DFT results

Q: What does PET-OMat-S (machine-learned potential) give for Fe₂CoSn (F4̄3m, No. 216) (remark: without LO-TO splitting)?
A: The highest phonon wavenumber at q = 0 (without LO–TO splitting) is 242 cm⁻¹.

Task: estimate the mBJ result for tetragonal strontium stannate.
Answer: median energy of optical excitations 10.66 eV

Task: estimate the HISS result for GdY3Al4O12 (Pm).
Answer: electron effective mass m* 2.23 m_e

Task: estimate the DD-RSH-CAM result for SiO₂ (silica) (P2₁/c, No. 14) (-2.25% biaxial strain in the (100) plane).
Answer: calculated bandgap energy 10.95 eV
When unstrained SiO2 (α-quartz, P3121) is measured, the band gap is 8.9 eV.

Q: What does r2SCAN give for Ta₂TiGe₃C₆ (P3m1, No. 156)?
A: The density of electronic states g(E) within roughly 0.4 eV on either side of the Fermi level is 0.282 states/eV per atom, the isotropic shear modulus μ (Hill approximation) is 89.13 GPa, the E_Hill is 230.5 GPa, the second-order elastic constant C11 is 347.4 GPa, the second-order elastic constant C12 is 111.2 GPa and the second-order elastic constant C13 is 101.5 GPa.

Q: What does LDA give for Hf₂Rh₆C (Fm3̄m, No. 225)?
A: The density of electronic states g(E) within roughly 0.2 eV on either side of the Fermi level is 0.652 states/eV per atom.

Task: estimate the PBEsol result for Cd3Sn2Se3TeS (Cm) (on the lattice of Cd3Zn2Se3TeS) (remark: doubtful: a control may not isolate what it is meant to, or may not be quite as described).
Answer: calculated bandgap energy 0.76 eV

Task: estimate the PBEsol result for Y4SnAsS2 (P2/m) (on the lattice of Y4SnSbS2).
Answer: Debye temperature derived from elastic moduli 319.5 K

Q: What does rVV10 give for C₇H₆Bi₂ (P2₁, No. 4)?
A: The harmonic mean of the directional hole effective masses is 0.591 m_e, the isotropic shear modulus μ (Hill approximation) is 1.78 GPa, the E_Hill is 5.05 GPa and the Poisson's ratio from the Hill-averaged bulk and shear moduli is 0.418.

Q: What does SevenNet-l3i5 (machine-learned potential) give for Ca₂SrCuO₄ (Cmmm, No. 65)?
A: The mean atomic volume is 14.7 Å^3/atom.

Task: estimate the PBEsol result for Ir₃Rh₃Pt₂Al₈ (Fmm2, No. 42) (Fmm2 order with 43% unlike pairs).
Answer: density of electronic states g(E) within roughly 0.4 eV on either side of the Fermi level 0.270 states/eV per atom and total energy with respect to the Fmm2 configuration with 57% unlike-atom pairs -1.576 meV per atom

Q: What does HSE06+D3 give for C₇H₈O₂Te (P1̄, No. 2) (-0.75% uniaxial strain along [010])?
A: The calculated bandgap energy is 2.99 eV.

Task: estimate the evGW0@r2SCAN result for B1 potassium bromide (+1.5% uniaxial strain along [111]).
Answer: calculated bandgap energy 7.72 eV
Experimentally, unstrained KBr (Fm-3m) has a band gap of 7.6 eV.

Task: estimate the rVV10 result for CO₂ (carbon dioxide) (Pnma, No. 62) (at 2 GPa).
Answer: softest optical mode frequency at q = 0 (negative if unstable) 57.34 cm⁻¹

Task: estimate the PBEsol result for Rh8Cu (I4/mmm) (on the lattice of Co8Cu).
Answer: density of electronic states g(E) within roughly 0.2 eV on either side of the Fermi level 1.119 states/eV per atom

Q: What does MN12-SX give for CaGa₂GeO₆ (R3̄, No. 148)?
A: The calculated direct gap E_g,dir is 5.425 eV.

Task: estimate the PBEsol result for GaAl₃As₄ (R3m, No. 160).
Answer: a-axis lattice constant 4.015 Å, cell parameter along the c axis 39.32 Å, theoretical density 4.088 g/cm³, average distance from each atom to its closest neighbor 2.457 Å, shortest Ga–X distance (X in the first shell) 2.454 Å and longest Ga bond length in the first coordination shell 2.458 Å

Task: estimate the PBEsol result for ScHfPd₄Si₂ (Amm2, No. 38).
Answer: bulk modulus 175 GPa

Q: What does PBEsol give for PdNiCuSn (Pmmm, No. 47) (+1.2% shear strain between [001] and [010]) (remark: without LO-TO splitting)?
A: The highest phonon wavenumber at q = 0 (without LO–TO splitting) is 232 cm⁻¹.

Q: What does r2SCAN give for V₂Mo₅ (C2/m, No. 12)?
A: The bulk modulus is 252 GPa.

Task: estimate the PBEsol result for Ag2CdSiS2Se2 (C2) (+1.6% uniaxial strain along [010]).
Answer: mean atomic volume 23.2 Å^3/atom

Q: What does PET-OMat-S (machine-learned potential) give for PbGe₂SSe₂ (P3m1, No. 156)?
A: The mean atomic volume is 24.9 Å^3/atom.

Q: What does r2SCAN give for H-type lanthanum disilicate (+0.8% uniaxial strain along [010])?
A: The softest optical mode frequency at q = 0 (negative if unstable) is 48.65 cm⁻¹, the mean electronic dielectric constant ε_∞ is 3.445 and the directionally averaged long-wavelength refractive index is 1.856.
When unstrained La2Si2O7 (phase not stated) is measured, the refractive index is 1.762 (at 589 nm, greatest principal value).

Q: What does PET-OMat-S (machine-learned potential) give for CoPd4In3 (P2/m) (+1.6% biaxial strain in the (001) plane)?
A: The mean atomic volume is 16.9 Å^3/atom.